Calculations on the pyrochlore lutetium dititanate (331) surface with DFT (r2SCAN) yield a surface energy γ of 1.29 J m-2. Calculations on the (110) surface of CuHg2BSe4 (space group I-42m) with DFT (r2SCAN) (remark: perhaps lowered by a distortion) yield a surface energy γ of 0.22 J m-2. With r2SCAN+U, we obtain for the AlCrO3 (110) surface (space group C2/c) a surface energy γ of 1.46 J m-2. Calculations on the (213) surface of Tl2SeBr4Cl2 (space group I4/mmm) with DFT (r2SCAN) (remark: perhaps lowered by a distortion) yield a surface energy γ of 0.08 J m-2. With DFT (PBEsol), we obtain for the UMn (331) surface (space group Fd-3m) a surface energy γ of 2.52 J m-2. Calculations on the epsilon-oxovanadium(V) phosphate (111) surface (space group Cc) with DFT (r2SCAN) (remark: may be polar) yield a surface energy γ of 0.73 J m-2. With DFT (r2SCAN), we obtain for the (110) face of indium(II) sulfide (InS) (space group I4/mmm) a surface energy γ of 0.29 J m-2. Calculations on the Ba2CuUO6 (213) surface (space group I4/m) with DFT (r2SCAN) yield a surface energy γ of 0.91 J m-2. Calculations on the ScAuGe (10-12) surface (space group P6_3mc) with DFT (r2SCAN) yield a surface energy γ of 1.26 J m-2. Calculations on the HfH2Te (0001) surface (space group R3m) with r2SCAN+rVV10 (remark: may be polar) yield a surface energy γ of 0.92 J m-2. Calculations on the kesterite Ag2ZnGeS4 (121) surface (space group I-4) with r2SCAN+rVV10 yield a surface energy γ of 0.63 J m-2. With r2SCAN+U, we obtain for the NaTl2MoF6 (111) surface (space group Fm-3m) a surface energy γ of 0.41 J m-2.